complex of hydrogen with silicon-site phosphorus close to where Si$_{4}$O$_{5}$N$_{2}$ meets (001)-oriented Si, 7.7 Å into the Si from interface 1; TASK (remark: one site in one model; shallow levels aren't counted; its depth differs with its charge); preferred charge state for a Fermi level at the Si valence-band edge 2 e; equilibrium charge state at E$_{F}$ = E$_{C}$ in Si 0.00 e
V_Si–H complex near the interface of Si$_{3}$N$_{4}$ on Si(001), 3.8 Å into the Si from interface 1; TASK (remark: one site in one model; shallow levels aren't counted; the passivant doesn't stay bonded at the defect; includes a wider rearrangement of the stack; a broken-symmetry spin state); preferred charge state for a Fermi level at the Si valence-band edge 1 e; equilibrium charge state at E$_{F}$ = E$_{C}$ in Si -2 e